We ran GGA-PBEsol on ScGaAl₆N₈ (C2/m, no. 12) ((100) biaxial strain, ε = -0.75%) and found that its lattice constant a is 9.246 Å, its lattice constant b is 4.146 Å, its lattice constant c is 8.168 Å, its density is 4.594 g/cm³, its mean distance to the nearest neighbour is 2.008 Å and its shortest distance from Ga to its first shell of neighbours is 1.977 Å.
When FeVO3 (R3c) (+3% biaxial strain in the (0001) plane) is calculated with GGA-PBEsol (remark: doubtful), the magnetic moment is 0.6 μB/atom. Measurements on unstrained FeVO3 (phase not stated) find a saturation moment per atom of 0.03 μB (4.2 K, at 11 kG, weak net moment, vibrating coil magnetometer).
When CdHgSSe (P3m1) (+2% biaxial strain in the (0001) plane) is calculated with LAK, the calculated band gap is 0.3 eV.
When SrCaNb₂O₆ (Fm3̄m, no. 225) (at the lattice parameters of SrCaTi₂O₆) is calculated with r²SCAN, the mean distance to the nearest neighbour is 2.101 Å and the mean distance from the Nb site to its 6 nearest neighbours is 1.940 Å.